Calculated properties

HSE06 + spin-orbit coupling gives cubic gallium(III) arsenide a undoped Seebeck coefficient with scattering by density of states (900 K) of -690 μV/K.
r2SCAN + spin-orbit coupling predicts that Cd2P3I in C2/c has a undoped Seebeck coefficient with scattering by density of states (900 K) of -739 μV/K.
r2SCAN + spin-orbit coupling gives Cs2 Pt3 Se4 in Fmmm a undoped Seebeck coefficient with scattering by density of states (900 K) of 319 μV/K.
r2SCAN + spin-orbit coupling gives InS (indium monosulfide) in R3m a undoped Seebeck coefficient with scattering by density of states (900 K) of -671 μV/K.
r2SCAN + spin-orbit coupling predicts that PdBr2 in C2/c (remark: The undoped crystal's own electrons and holes change the coefficient by 10 μV/K or more up to 10¹⁸ per cm³ at 600 K and up to 10¹⁹ at 900 K, and the second set's often at heavier doping and lower temperature too. Those values, of which some even have their sign reversed, hang on the gap, and on giving electrons and holes the same relaxation time. r2SCAN usually makes a gap too narrow. HSE06 gives these bands a gap of 1.84 eV) has a undoped Seebeck coefficient with scattering by density of states (600 K) of -515 μV/K and a undoped Seebeck coefficient with scattering by density of states (900 K) of -398 μV/K.
r2SCAN + spin-orbit coupling predicts that Zn2TiO4 (zinc orthotitanate) in Imma has a undoped Seebeck coefficient with scattering by density of states (900 K) of -499 μV/K.
HSE06 + spin-orbit coupling predicts that ordered In0.125Ga0.875As in F-43m has a undoped Seebeck coefficient with scattering by density of states (600 K) of -818 μV/K and a undoped Seebeck coefficient with scattering by density of states (900 K) of -536 μV/K.
r2SCAN + spin-orbit coupling predicts that Ba2Se3S in P1 (remark: The undoped crystal's own electrons and holes change the coefficient by 10 μV/K or more up to 10¹⁹ per cm³ at 900 K, and the second set's often at heavier doping and lower temperature too. Those values, of which some even have their sign reversed, hang on the gap, and on giving electrons and holes the same relaxation time. r2SCAN usually makes a gap too narrow. HSE06 gives these bands a gap of 1.67 eV) has a undoped Seebeck coefficient with scattering by density of states (600 K) of -790 μV/K and a undoped Seebeck coefficient with scattering by density of states (900 K) of -601 μV/K.
r2SCAN + spin-orbit coupling predicts that TaS3 (tantalum trisulfide) in P21/m (remark: The undoped crystal's own electrons and holes change the coefficient by 10 μV/K or more up to 10¹⁹ per cm³ at 300 K, up to 10²⁰ at 600 K and up to 10²⁰ at 900 K, and the second set's often at heavier doping and lower temperature too. Those values, of which some even have their sign reversed, hang on the gap, and on giving electrons and holes the same relaxation time. r2SCAN usually makes a gap too narrow. HSE06 gives these bands a gap of 0.49 eV) has a undoped Seebeck coefficient with scattering by density of states (300 K) of -247 μV/K, a undoped Seebeck coefficient with scattering by density of states (600 K) of -160 μV/K and a undoped Seebeck coefficient with scattering by density of states (900 K) of -136 μV/K.
r2SCAN + spin-orbit coupling predicts that Sr2MgCrN4 in Pmmn (remark: The undoped crystal's own electrons and holes change the coefficient by 10 μV/K or more up to 10¹⁸ per cm³ at 900 K, and the second set's often at heavier doping and lower temperature too. Those values hang on the gap, and on giving electrons and holes the same relaxation time. r2SCAN usually makes a gap too narrow. HSE06 gives these bands a gap of 1.97 eV) has a undoped Seebeck coefficient with scattering by density of states (600 K) of -555 μV/K and a undoped Seebeck coefficient with scattering by density of states (900 K) of -475 μV/K.
r2SCAN + spin-orbit coupling predicts that anti-Ruddlesden-Popper Ca4P2O has a undoped Seebeck coefficient with scattering by density of states (900 K) of -860 μV/K.
HSE06 + spin-orbit coupling gives zinc blende mercuric telluride a undoped Seebeck coefficient with scattering by density of states (300 K) of -75 μV/K, a undoped Seebeck coefficient with scattering by density of states (600 K) of -66 μV/K and a undoped Seebeck coefficient with scattering by density of states (900 K) of -60 μV/K.
r2SCAN + spin-orbit coupling predicts that Ba2 O1 P2 Sr2 in I4/mmm (remark: The undoped crystal's own electrons and holes change the coefficient by 10 μV/K or more up to 10¹⁸ per cm³ at 900 K, and the second set's often at heavier doping and lower temperature too. Those values hang on the gap, and on giving electrons and holes the same relaxation time. r2SCAN usually makes a gap too narrow. HSE06 gives these bands a gap of 1.19 eV) has a undoped Seebeck coefficient with scattering by density of states (600 K) of -553 μV/K and a undoped Seebeck coefficient with scattering by density of states (900 K) of -440 μV/K.
r2SCAN + spin-orbit coupling gives α-Mg3Bi2 in P-3m1 (remark: The undoped crystal's own electrons and holes change the coefficient by 10 μV/K or more up to 10²⁰ per cm³ at 300 K, up to 10²⁰ at 600 K and up to 10²⁰ at 900 K, and the second set's often at heavier doping and lower temperature too. Those values, of which some even have their sign reversed, hang on the overlap, and on giving electrons and holes the same relaxation time. r2SCAN can close a real gap. HSE06 gives these bands no gap) a undoped Seebeck coefficient with scattering by density of states (300 K) of -45 μV/K, a undoped Seebeck coefficient with scattering by density of states (600 K) of -55 μV/K and a undoped Seebeck coefficient with scattering by density of states (900 K) of -52 μV/K.
HSE06 + spin-orbit coupling predicts that Ba3As2P in P-62m has a undoped Seebeck coefficient with scattering by density of states (600 K) of -760 μV/K and a undoped Seebeck coefficient with scattering by density of states (900 K) of -531 μV/K.
HSE06 + spin-orbit coupling gives As2 Se2 Te1 in C2/m a undoped Seebeck coefficient with scattering by density of states (600 K) of -707 μV/K and a undoped Seebeck coefficient with scattering by density of states (900 K) of -508 μV/K.